## Ni6HfGe4 (space group P-6m2), neutral Ge vacancy (6-fold site), 33-atom cell, from the pure elements
mBEEF results
remark: doubtful: it includes the strain energy of another functional's geometry
formation enthalpy: 2.38 eV